DFT results

metathesis reaction Ga(C2H5)3 + GeH4 → GaH(C2H5)2 + GeH3CH2CH3 in the gas phase by transition-state theory with Eckart tunneling on PW6B95-D3(BJ)//ωB97X-D3(BJ) (remark: not checked against measurements) => log10 of the rate constant in cm³ molecule⁻¹ s⁻¹ (100 °C, high-pressure limit) -31.3, log10 of the rate constant in cm³ molecule⁻¹ s⁻¹ (200 °C, high-pressure limit) -27.7, log10 of the rate constant in cm³ molecule⁻¹ s⁻¹ (300 °C, high-pressure limit) -25.2, log10 of the rate constant in cm³ molecule⁻¹ s⁻¹ (400 °C, high-pressure limit) -23.5
indium monophosphide (F-43m, No. 216), Si dopant on the P sublattice at the In-core Lomer dislocation (pure edge), Burgers vector 1/2⟨110⟩, line along ⟨110⟩, glide plane (001), core structure: 5/7 ring, one defect per 16.7 Å of line by HSE06 on r2SCAN geometries (remark: the same calculation in r2SCAN missed its lab check in Si; the core shifts or is rebuilt, so it depends on the defects' spacing; the crystal between the cell's cores is strongly sheared) => binding energy to the dislocation (positive if they attract, charge 0) 1.15 eV
a-InGaZnO (In:Ga:Zn = 3:1:1), O atom (neighbours Zn at 2.07 Å (which has 4 O), In at 2.10 Å (5 O), In at 2.27 Å (4 O), In at 2.29 Å (6 O); 1.7 Å from the defect) at an O vacancy (charge +2; the missing O was bonded to 2 In and 2 Zn; nearest metals In at 2.0 Å, In at 2.2 Å, Zn at 2.6 Å, Zn at 2.9 Å and Zn at 3.1 Å) by HSE06 ΔSCF on r2SCAN geometries (remark: not checked against measurements; a learned potential made the glass; includes a lasting rearrangement of the glass; without the cell's charged background, about 0.2 eV higher per unit of positive charge) => core-level O 1s binding-energy shift (relative to its element's mean in the defect-free film) 0.61 eV
interstitial Ru in amorphous La2O3, most stable site in each amorphous cell, cell-averaged by r2SCAN+rVV10 on r2SCAN geometries (remark: not checked against measurements; a learned potential made the glass; charge or spin leaves the guest in some cells) => transition level above valence band (+1/0) 2.66 eV
aqueous-phase Ge–Si bond scission in the SiGe cluster model Ge(SiH3)(OH)2-SiH3 by HF in the presence of acetic acid, 3 more waters included explicitly, 1 mol dm⁻³ etchant with its components already associated, proceeds associatively by ωB97M-V/C-PCM//B3LYP-D4 (remark: this method missed its lab check) => Gibbs energy of the reactant complex relative to the separated reactants (25 °C) 14.0 kJ/mol
4H-carborundum, substitutional Ge impurity at the Si site complexed with a substitutional Mg impurity at the Si site, Si(h) and Si(k) sites, total magnetization 1 μ_B (q = -1) and 0 μ_B (q = -2) by HSE06 (remark: the pair isn't bound at some charges; such values missed their lab check) => emission width at 0 K (electron capture at charge -1) 0.41 eV, emission width at 0 K (hole capture at charge -2) 0.35 eV
α-cristobalite SiO2(101) surface with 4.9 single silanol groups per nm², band of the Si-Si stretch of Si bonded to three Cl and Si (mixed with the symmetric Si-Cl stretch of Cl bonded to Si; one mode per cell) at the reacting site after the step O-SiMe3* + Si2Cl6 → O-Si(SiCl3)Cl2* + SiMe3Cl (earlier: SiMe3(NMe2) binds at O-H and loses NMe2 as HNMe2; SiCl3 = trichlorosilyl), A_cell = 1.6 nm² by rev-vdW-DF2 (remark: such values missed their lab check in r2SCAN+rVV10; the product may have lower forms) => harmonic wavenumber 599 cm-1
β-trisilicon tetranitride (P63/m, No. 176), substitutional Rh impurity at the Si site, charge +1, defect conc. 1E20 cm-3, w/o free-carrier scattering by PBEsol (partly with r2SCAN force constants) + T-matrix and Boltzmann transport (remark: the same calculation in r2SCAN missed its lab check on dopants that give free carriers; the defect's scattering is probably a little low; may not be converged in the phonon mesh; this method makes the pure crystal's conductivity far too high) => lattice thermal conductivity at 300 K (perpendicular to c) 41.2 W/(m K), lattice thermal conductivity at 300 K (along c) 74.3 W/(m K)